Calculated properties

At the HSE06 on r2SCAN geometries level, MgZnO2 (Pmc21) with 6.25% of the Mg sites occupied by Mo (1.3×10²¹ cm⁻³) (ordered alloy, periodic array of neutral dopants, at the undoped r2SCAN lattice, site symmetry 1, no spin-orbit coupling) (remark: not checked against measurements; another form is close in energy, and other methods may prefer it) shows a computed mean position of the lowest majority-spin Mo d level in the band gap above the VBM of 1.87 eV, a computed bottom of the lowest majority-spin Mo d level in the gap (above the valence band edge) of 1.78 eV, a computed maximum energy of the lowest majority-spin Mo d band in the gap relative to the valence band maximum of 1.96 eV, a filling of the lowest majority-spin Mo d level in the gap of 100 % and a share on Mo of the lowest majority-spin Mo d level in the gap of 75 %.